Calculated properties

DD-PBE0 on HSE06 geometries gives nitrogen-site oxygen paired with boron-site magnesium in h-BN (lattice parameters fixed at measured values, defect charge +1, total spin 1/2, approximate point group Cs) a net spin on all the B atoms of 0.03 electrons, a net spin on all the Mg atoms of 0.00 electrons, a net spin on all the N atoms of 0.98 electrons and a net spin on all the O atoms of 0.00 electrons.

r2SCAN on HSE06 geometries gives B on C's site next to O on C's site in C (Fd-3m) (charge 0, spin 1/2, about Cs symmetry) a net spin on all the B atoms of 0.00 electrons, a net spin on all the C atoms of 0.91 electrons and a net spin on all the O atoms of 0.09 electrons.

PBEsol on HSE06 geometries predicts that silicon-site beryllium paired with silicon-site boron in 4H-SiC (P6_3mc) (4H, charge state 0, S = 1/2, hh configuration on the Si sublattice, approx. C1 symmetry) (remark: the cell is far too small for this state) has a net spin on all the B atoms of 0.00 electrons, a net spin on all the Be atoms of 0.01 electrons, a net spin on all the C atoms of 0.90 electrons and a net spin on all the Si atoms of 0.08 electrons.